First-principles data

| Formula | Space group | System | Theory | Remark | Result | measured |
|---|---|---|---|---|---|---|
| Mg3FeB8 | Cmmm | +0.5% biaxial strain in the (001) plane | PBE | - | magnetic moment 0.12 μB per atom | - |
| BiAsPI | P3m1 | at 2 GPa | PBEsol+D3 | - | theoretical band gap 0.00 eV | - |
| ordered Cd0.6Mg0.4S | R3m | - | PET-OMat-S (machine-learned potential) | - | volume 24.9 Å³ per atom | - |
| ordered Ta0.4Nb0.6C | P-6m2 | - | PET-MAD-S 1.6 (machine-learned potential) | - | elastic constant C44 23.90 GPa | - |
| cubic ZrO2 | Fm-3m | - | PBEsol | - | lowest optical phonon at the zone centre (negative if imaginary) 246.5 cm⁻¹; mean electronic relative permittivity 5.848; long-wavelength refractive index (mean over directions) 2.418; birefringence (extraordinary less ordinary index) 0.000 | electronic permittivity 4.8 (cubic), refractive index 2.2536 (cubic, at 361.051 nm, 298 K, yttria-stabilised cubic zirconia); ZrO2 (baddeleyite, P21/c): size of the birefringence 0.07 (greatest minus least index) |
| LiNiO2 | Fddd | - | PBEsol | - | density of states within about 0.4 eV of the Fermi level 0.415 states/eV per atom | - |
| Ba3Zr2Te7 | I4/mmm | - | MACE-MPA-0 (machine-learned potential) | - | lowest optical phonon at the zone centre (negative if imaginary) -38.87 cm⁻¹ | - |
| ordered Mo0.5W0.5O3 | P4mm | -3.6% uniaxial strain along [110] | PBE | doubtful: the cells may differ in a second way, such as a distortion that only some of them made, so their differences needn't come from the stated change | hole mass (harmonic mean over directions) 3.288 m_e | - |
| cubic PbTiO3 | - | - | PBEsol | - | lattice constant a 3.920 Å; density 8.357 g/cm³; mean distance to the nearest neighbour 2.122 Å | a = 3.96 Å (cubic perovskite); PbTiO3 (P4mm): density 7.9 g/cm³ (single crystal) |
| Mg2SiSe6S | - | atomically thin sheet | PBE | doubtful | electron affinity 4.63 eV | - |
| ordered Sn0.5Ge0.25Si0.25 | Cm | +1.6% uniaxial strain along [100], other dimensions held | LDA | - | density of states within about 0.4 eV of the Fermi level 0.074 states/eV per atom | - |
| Zr2PtNiSn2 | R3m | +1.5% uniaxial strain along [1-100] | r2SCAN | - | theoretical band gap 0.73 eV | - |
| MnFeAlO4 | Pnma | - | PBE+U | - | lattice constant a 10.38 Å; lattice constant b 6.032 Å; lattice constant c 5.017 Å | - |
| Hf2Zr4CB5 | P3m1 | -1% uniaxial strain along [0001] | PET-OMat-S (machine-learned potential) | - | energy relative to the unstrained cell 0.547 meV/atom; uniaxial stress, positive in tension -1.227 GPa | - |
| PtFe3 | P4/mmm | on the lattice of MnFe3 | MACE-MPA-0 (machine-learned potential) | without LO-TO splitting | highest zone-center phonon 291 cm⁻¹ | - |
| ordered TiGe0.5Si1.5 | C2 | -3% biaxial strain in the (001) plane | PBEsol | - | lattice constant a 4.676 Å; lattice constant b 8.030 Å; lattice constant c 4.918 Å; density 5.163 g/cm³; mean distance to the nearest neighbour 2.542 Å; shortest distance from Ti to its first shell of neighbours 2.549 Å | - |